[HISS] Ir3Ni in P-6m2, neutral Ni-on-Ir antisite (next to 9 Ir and 3 Ni), 36-atom cell: density of electronic states g(E) within roughly 0.4 eV on either side of the Fermi level = 0.815 states/eV per atom
[SevenNet-0 (machine-learned potential)] V2AgO6 in P-1: atomic volume = 14.7 Å³/atom